Computed values

Formula	Space group	System	Method	Remark	Result
bixbyite yttrium oxide	-	Si interstitial defect, optimal growth conditions for doping, Si at 0 eV on a chemical-potential scale where the pure element is 0	r²SCAN with HSE06 band edges	a lower state may be missing; an unsure finite-size correction; not checked against measurements	formation energy with Fermi level at valence band top (charge +4) -10.67 eV; formation energy with Fermi level in mid gap 0.64 eV
otherwise clean 1 ML Ge/Si(001)-(2×1)	-	reaction In(CH3)2* → InCH3* + CH3* (decomposition of an adsorbed fragment; the group's CH3 moves to a surface Ge atom that is three or more bonds from its site, and its In atom bonds to a surface Ge atom that is two bonds from its site) at the two atoms of one dimer (Ge-In(CH3)2 and Ge-CH3), 2.36 nm² surface cell	transition-state theory on RPBE//r²SCAN+rVV10	r2SCAN+rVV10 missed its lab check on barriers; a state with two lone dangling bonds may have a lower, spin-polarized form	log10 of the rate constant of crossing the barrier in s⁻¹ (400 °C) 11.0; log10 of the rate constant of crossing the barrier in s⁻¹ (600 °C) 11.3; log10 of the rate constant of crossing the barrier in s⁻¹ (800 °C) 11.5; log10 of the rate constant of crossing the barrier in s⁻¹ (1000 °C) 11.7
Σ3 [1$\bar{1}$0] asymmetric tilt grain boundary with (55$\bar{7}$)/($\bar{1}$$\bar{1}$3) boundary planes in fcc Ag	-	-	r²SCAN	not checked against measurements	work of cleaving the perfect crystal on the boundary's planes 2.07 J/m²
atomic carbon adsorbed on molybdenum (110) with CO preadsorbed at 12.5 per nm²	-	surface cell area 1.12 nm²	rev-vdW-DF2	this method missed its lab check on clean surfaces	formation energy (against CH4(g) and H2(g)) 1.81 eV; change in adsorption energy from the clean surface (positive if weaker) 0.94 eV
InAs (F-43m) with Zn on 6.25% of the In sites (1.1×10²¹ cm⁻³)	-	periodic array of neutral dopants, at the undoped r2SCAN+rVV10 lattice, no spin-orbit coupling	r²SCAN	the same calculation in HSE06 missed its lab check	calculated change in the band gap (undoped host with as many holes in jellium) 0.021 eV; rise of the absorption edge (undoped host with as many holes in jellium) 0.573 eV; optical effective mass (undoped host with as many holes in jellium) 0.504 m_e; unscreened plasma energy (undoped host with as many holes in jellium) 1.74 eV
amorphous Ta$_2$O$_5$ surface bearing 4.7 OH groups per nm²	-	reaction BuSH → SBu* + H* (by S-H scission; BuSH = butanethiol), 1.27 nm² supercell	ωB97M-V//r²SCAN+rVV10	r2SCAN+rVV10 missed its lab check on barriers; one patch of a glass that a learned potential made; the slab has a lower form	activation barrier (from the adsorbed state) 0.96 eV; transition-state energy (relative to the separated reactants) -0.36 eV
pristine Co(0001)	-	Co atom (in C10H8Co; bonded to 10 C, and to Co of the surface) of reacted CoCp2 (split into C10H8Co (on Co) and 2 × H (on Co)), at a coverage of 1.19/nm²	RPBE ΔSCF on r²SCAN+rVV10 geometries	its lab check passed, but had no case like this; its calibration, in a metal, may not carry over; other products may be lower; less sure for a transition metal in a compound	core-level Co 2p3/2 binding energy (from the Fermi level, calibrated to one measured line) 779.48 eV
CHCH$_2$CH$_2$C/Ru(0001) adsorption system	-	-	rev-vdW-DF2	-	shortest bond from adsorbate C to surface Ru 2.01 Å; shortest bond from adsorbate H to surface Ru 1.84 Å; longest C-C bond length within the adsorbate 1.55 Å; longest C-H bond length within the adsorbate 1.21 Å
amorphous InGaZnO4 (cooled at 3 K/ps)	-	Zn atom (bonded to 5 O; 3.13 Å from the defect) at interstitial H (charge -1; as H on metal; nearest metals Zn at 1.8 Å, Zn at 2.0 Å, Ga at 2.0 Å, Ga at 2.8 Å and Zn at 3.1 Å)	LAK on r²SCAN geometries	such values missed their lab check; a learned potential made the glass; usually not the lowest form at this charge	quadrupole coupling C_Q of ⁶⁷Zn -26.4 MHz
CHCCC on the Al-terminated (110) surface of Al$_3$Ta	-	-	rev-vdW-DF2	this method missed its lab check	formation energy (against CH4(g) and H2(g)) 6.71 eV
reaction W(PH$_3$)(g) + e⁻ → W⁻(g) + PH$_3$(g)	-	-	r²SCAN-D4//ωB97X-D3(BJ)	not checked against measurements; includes a large, rough spin-orbit shift; a ground state's spin is unsure; the neutral has a lower form	thermochemical threshold energy at 0 K -0.13 eV
pristine W(110)	-	F atom (bonded to W of the surface) of reacted hexafluorobutadiene (split into 3 × F (on W) and C4F3 (on W)), at a coverage of 0.88/nm²	RPBE ΔSCF on r²SCAN+rVV10 geometries	its lab check passed, but had no case like this; other products may be lower	core-level F 1s binding energy (from the Fermi level, calibrated to one measured line) 683.76 eV
the gas-phase ion-pair formation e⁻ + dmap → (CH3)2NCH2CHO⁺ + CH3⁻ + e⁻	-	parent molecule: 1-dimethylamino-2-propoxyl radical	ωB97M-V//ωB97X-D3(BJ)	not checked against measurements	thermochemical threshold energy at 0 K 8.25 eV
hexagonal molybdenum phosphide (MoP)	P$\bar{6}$m2, #187	migration of the Mo vacancy, self-diffusion	r²SCAN	not checked against measurements; a structure wasn't relaxed in its final electronic state; a saddle isn't fully relaxed; activation energies built on it missed their lab check	migration barrier (within the (001) plane) 3.98 eV; upper bound on the migration barrier (in all three dimensions) 5.43 eV
cubic silicon (Si)	Fd$\bar{3}$m, #227	one-dimensional strain normal to (111), laterally clamped	r²SCAN	-	distance between the Si-Si neighbours that the load stretches most (at 0% tensile strain) 2.356 Å; distance between the Si-Si neighbours that the load stretches most (at 1.2% tensile strain) 2.375 Å; distance between the Si-Si neighbours that the load stretches most (at 3% tensile strain) 2.406 Å; distance between the Si-Si neighbours that the load stretches most (at 6% tensile strain) 2.463 Å; distance between the Si-Si neighbours that the load stretches most (at 9% tensile strain) 2.527 Å; distance between the Si-Si neighbours that the load stretches most (at 12% tensile strain) 2.600 Å
the aqueous cleavage of the Ge-Si bond of GeH2(SiH3)-SiH3 (a cluster model of SiGe) by NH3	-	3 further explicit waters, etchant at 1 mol/L, direct path with no adduct	ωB97M-V/SMD//B3LYP-D4	this method missed its lab check	electronic energy of the reactant complex relative to the separated reactants -23.2 kJ/mol; electronic energy of the intermediate relative to the separated reactants (with the bond broken and a new group on the center) 104.1 kJ/mol; electronic energy of the second transition state relative to the separated reactants (2 H transfers) 131.7 kJ/mol; electronic energy of the product complex relative to the separated reactants -2.9 kJ/mol
OH⁻-mediated Ga–P bond scission in the GaP model cluster Ga(OH)$_2$(H$_2$O)-PH$_2$ in water	-	no further explicit waters, etchant at 1 mol/L, hydrolysis	r²SCAN-D4/SMD//B3LYP-D4	this method missed its lab check; the change with temperature is unreliable; the metal has fewer neighbors than in many solids, so may react far more easily than its film; the metal may hold too few waters; with so few waters the separated reactants lie too high, so the etchant seems too reactive; ωB97M-V's barriers on metals are below measured ones	log10 of the Eyring rate per bond in s⁻¹ (80 °C, 1 mol/L of etchant) -1.1
porous methylated silica glass (SiCOH) containing two CH3 groups per three Si (modeled by Si$_{27}$C$_{18}$O$_{45}$H$_{54}$)	-	reaction Si-O + HCl → Si-Cl + H-O of one molecule with one Si-O bond, single site chosen for a low-energy transition state: bond length 1.64 Å, Si under attack with 3 O and 1 C neighbors, departing O with 2 Si neighbors and a bond angle of 133°	r²SCAN+rVV10	the glass is a bond-switching model	zero-point correction to the energy of the molecule beside the bond before it reacts (relative to the free gas and the empty glass) 0.05 eV; zero-point correction to the reaction energy (from the free gas and the empty glass) 0.12 eV
amorphous In-Ga-Zn oxide (In:Ga:Zn = 2:1:1)	-	O atom (bonded to 3 In and 1 Ga; 2.83 Å from the defect) at an O vacancy holding two H (charge 0; as two H on metals; the missing O was bonded to 3 In and 1 Zn; nearest metals In at 2.0 Å, In at 2.2 Å, In at 2.3 Å, Zn at 3.1 Å and Ga at 3.6 Å)	LAK on r²SCAN geometries	such values missed their lab check; a learned potential made the glass	quadrupole coupling C_Q of ¹⁷O -1.72 MHz
freestanding (100)-oriented rutile SnO$_2$ (P42/mnm) film 2 cation layers thick	-	clean slab	r²SCAN+rVV10	not checked against measurements	mean bond length of O bound to 2 cations (at the surface) 2.00 Å; mean Bader charge of O bound to 2 cations (at the surface) -1.16 e; mean bond length of O bound to 3 cations (at the surface) 2.10 Å; mean Bader charge of O bound to 3 cations (at the surface) -1.28 e
4H-silicon carbide	-	Pd interstitial defect, in the lowest-energy configuration along its migration path	r²SCAN	a rival form or path lies close; not checked against measurements	lowest principal value of the elastic dipole (positive if it expands the crystal) (charge 0) 18.2 eV; middle principal value of the elastic dipole (positive if it expands the crystal) (charge 0) 28.0 eV; highest principal value of the elastic dipole (positive if it expands the crystal) (charge 0) 40.0 eV
a-InGaZnO (In:Ga:Zn = 1:3:2)	-	O atom (bonded to 2 Ga and 1 Zn; 2.67 Å from the defect) at an O vacancy holding one H (charge -1; as H on metal; the missing O was bonded to 2 In and 1 Ga; nearest metals In at 1.4 Å, In at 1.8 Å, Ga at 2.3 Å, Zn at 3.4 Å and Zn at 3.4 Å)	LAK on r²SCAN geometries	such values missed their lab check; a learned potential made the glass; metals trap two of the electrons, and in HSE06 such forms are almost never as stable as charge +1	quadrupole coupling C_Q of ¹⁷O 4.94 MHz
process e⁻ + CH$_2$FCH$_2$F → CH$_2$FCHF⁻ + H (DEA, gas phase, product anion as loosely associated fragments)	-	parent molecule: 1,2-difluoroethane	r²SCAN-D4//ωB97X-D3(BJ)	not checked against measurements	thermochemical threshold energy at 0 K 2.05 eV
the gas-phase dissociative electron attachment e⁻ + SnH(OMe)3 → SnH(OMe)2 + OCH3⁻	-	-	B2GP-PLYP-D3(BJ)//ωB97X-D3(BJ)	not checked against measurements	thermochemical threshold energy at 0 K 1.78 eV